First-principles data

With hybrid DFT (HSE06), we obtain for F substituting for O (site 1 of 3) in MgO [Ibam] (1 in 24) (remark: doubtful: it includes the strain energy of another functional's geometry) a substitution energy of 1.62 eV. With PET-OMAD-S (machine-learned potential), we obtain for Zn substituting for Ir in B2 IrAl [Pm-3m] (1 in 16) a substitution energy of 1.72 eV. With PET-OMAD-S (machine-learned potential), we obtain for an In dopant on a Sn site in YZnSn intermetallic [P63/mmc, hexagonal] (1 in 12) a substitution energy of 0.55 eV. With optB86b-vdW, we obtain for W substituting for Sc (6-fold site) in Sc2Ir [Fd-3m] (1 in 16) (remark: doubtful: it includes the strain energy of another functional's geometry) a substitution energy of 1.24 eV. With DFT-PBEsol, we obtain for In substituting for Cd (site 2 of 2) in Cd3Hg2Se5 [Cm] (1 in 9) a substitution energy of 0.38 eV. Calculations on a C dopant on a P site in barium iridium phosphide (BaIrP) [P213, cubic] (1 in 16) with hybrid DFT (HSE06) yield a substitution energy of 3.98 eV. Calculations on a Ga dopant on a Sn site in cubic niobium stannide (1 in 8) with PET-OMat-S (machine-learned potential) yield a substitution energy of 0.11 eV. With DFT-PBEsol, we obtain for a Mo dopant on a Ti site (site 1 of 2) in C2SeSnTi4 [P-6m2, hexagonal] (1 in 16) a substitution energy of 1.75 eV. With DFT (r2SCAN), we obtain for a Zr dopant on a Hf site (next to 4 C and 1 N) in C4Hf8N3 [C2/m, monoclinic] (1 in 16) a substitution energy of 0.09 eV. Calculations on a Hf dopant on a Sc site (site 1 of 2) in scandium titanium oxide (Sc2TiO5) [Cmc21, orthorhombic] (1 in 12) with hybrid DFT (HSE06) (remark: doubtful: it includes the strain energy of another functional's geometry) yield a substitution energy of 0.70 eV. Calculations on a Ca dopant on a Cu site in strontium copper oxide (SrCu2O3) [Cmmm, orthorhombic] (1 in 12) with DFT (LDA) (remark: doubtful: it includes the strain energy of another functional's geometry) yield a substitution energy of -4.43 eV. Calculations on Mg substituting for In in InGaAl2N4 [P-42c] (1 in 4) with r2SCAN+rVV10 yield a substitution energy of 0.21 eV.